Calculated properties

Compound	Symmetry	Functional	Energy offset between the first and second valence bands [eV]
C₁₄H₁₁N₃S	C2, no. 5	r2SCAN+rVV10	0.16
K₂PmDySe₄ (potassium promethium dysprosium selenide)	P2/m, no. 10	r2SCAN+rVV10	0.00
C₁₂H₁₉Cl₃O₂	P2₁, no. 4	r2SCAN+rVV10	0.00
C₂₁H₁₃N₃O₂	P1̄, no. 2	r2SCAN+rVV10	0.02
MgHgS2	Cm	r2SCAN	0.00
BaGeP₂	I4̄2d, no. 122	r2SCAN+rVV10	1.26
AgPbOBr	P4/nmm, no. 129	r2SCAN+rVV10	0.74
TlSrScCl₆ (thallium strontium scandium chloride)	P3̄1c, no. 163	r2SCAN+rVV10	0.38